DFT results

formula; symmetry; functional; remark; mixing enthalpy with respect to Pmc21 MgZnSn2O6 and Pmc21 MgCdSn2O6 [meV per atom]
ordered Mg0.5Zn0.25Cd0.25SnO3; #6; SevenNet-0 (machine-learned potential); doubtful: the cell and its end members may not have kept one structure; 2.380